* S₂Se₄Sn₃ [P3̄m1], (0001)-plane biaxial strain: +1.5%: r2SCAN+D3(BJ) mean atomic volume 25.6 A^3/atom
* MgMn3SeTe3 [C2]: PET-OMat-S (machine-learned potential) mean atomic volume 31.1 A^3/atom
* Mg₃Te₇Zn₄ [R3m]: PBEsol mean atomic volume 30.1 A^3/atom
* C₂Ta₂Zr [Immm]: PET-MAD-S 1.6 (machine-learned potential) mean atomic volume 13.9 A^3/atom